Calculations on CHCCHCCHO adsorbed on Rh(100) with rev-vdW-DF2 yield an adsorbate net charge from Bader charge analysis of -0.96 e, a Δφ on adsorption at 1.16 nm² per adsorbate of -0.45 eV and a highest-frequency harmonic mode of the adsorbate of 2981 cm-1.
Calculations on CH3OH on Ru(0001) + 3.1 Me-amd/nm² precoverage (1.59 nm² cell, Me-amd: N,N'-dimethylacetamidinate) with rev-vdW-DF2 yield an adsorbate net charge from Bader charge analysis of -0.02 e, a Δφ on adsorption of 0.22 eV and a highest-frequency harmonic mode of the adsorbate of 3666 cm-1.